Computed values

rev-vdW-DF2 run on the reaction Mo(NH2)Cl5* → MoCl5* + NH2* on Mo/N-terminated β-Mo2N(001) (remark: this method missed its lab check; the path may rise further; only an estimate, as no saddle converged; further bonds break past the saddle) finished: activation barrier from the adsorbed reactant = 0.45 eV
r2SCAN + T-matrix and Boltzmann transport run on wurtzite GaN [#186], substitutional Pd impurity at the Ga site, neutral defect with 3 unpaired electrons, directionally averaged (remark: this method missed its lab check; leaves out scattering by the defect's spin or reorientation) finished: threshold defect concentration (lowering the lattice thermal conductivity at 300 K by 10%) = 6.2e+18 cm⁻³, threshold defect concentration (lowering the lattice thermal conductivity at 300 K by 50%) = 1.1e+20 cm⁻³
r²SCAN run on monoclinic ZrO2 [P21/c], Pd on Zr's site, net spin 1 μB at charge -3 and 0 μB at charge -4 (remark: it has rearranged away from the named sites; a lower electronic state was found; one vibration describes it poorly; such values missed their lab check) finished: Huang Rhys factor (charge -3, from the geometry of charge -4) = 73, effective phonon energy (charge -3, along the -3/-4 configuration coordinate) = 21 meV, Huang Rhys factor (charge -4, from the geometry of charge -3) = 54, effective phonon energy (charge -4, along the -3/-4 configuration coordinate) = 22 meV
PBEsol on r2SCAN geometries run on an extra Zr atom in amorphous HfO2, mean over cells' lowest sites (remark: not checked against measurements; a learned potential made the glass; charge or spin leaves the guest in some cells; this method may prefer other sites) finished: transition level above valence band (+4/+3) = 2.92 eV, transition level above valence band (+1/0) = 3.41 eV